Q: What does PBEsol give for ZrFeNi₆ [P4/mmm]?
A: The bulk modulus is 204 GPa.

Task: estimate the PET-OMat-S (machine-learned potential) result for Ni2PdIn2 [P3m1].
Answer: bulk modulus 106 GPa